orthorhombic MoN in Pnma, interstitial Ni (Ni_i) by PBEsol on r²SCAN geometries (remark: not checked against measurements; the perfect host can distort, which makes this less sure) → E_sol(Ni) vs. bulk Ni 4.34 eV